Computed values

## Ac2PtTe (#194)
r2SCAN+rVV10 results
ΔHf: -1.51 eV atom⁻¹

## Ti2SnO6 (#136), (110) surface plane
r2SCAN+rVV10 results
specific surface energy: 0.99 J/m^2